Simulation summary

Calculations on HCl on amorphous InGaZnO4 with 6.9 OH/nm² (adsorbed as the whole molecule, 0.86 per square nanometre) with r2SCAN+rVV10 (remark: one small patch, and a learned potential made the glass; the surface is metastable, as it has a lower form; at best metastable, as a reacted form is lower in r2SCAN+rVV10) yield a shortest nonbonded distance from adsorbate Cl to surface Zn of 3.41 Å and a largest change in Cl-H bond length on adsorption of 0.005 Å.